Calculated properties

Compound; Space group; Theory; Formation energy from the elements [eV per atom]
Rb2ThMo3O12; C2/c; DFT-r2SCAN; -2.56
AgBiOF2; Cmcm; DFT-r2SCAN; -1.66
Mg17CuZn11; Cm; DFT-r2SCAN; -0.07
La2NiRh2; Immm; DFT-r2SCAN; -0.59
SrCu2Ge2; P4/nmm; DFT-r2SCAN; -0.36
YAlIrO6; P-31c; DFT-r2SCAN; -2.33
La7RuBr12; R-3; r2SCAN+rVV10; -1.90
SrMgAg2; P63/mmc; DFT-r2SCAN; -0.23
Li3Pr2(BO3)3; P21/c; DFT-r2SCAN; -2.92
Ba2Au6ZnGa; R-3m; DFT-r2SCAN; -0.57
YbCmV2O8; I-4m2; DFT-r2SCAN; -3.11
Cu(C2SO4F3)2·4H2O; P-1; r2SCAN+U+rVV10; -1.23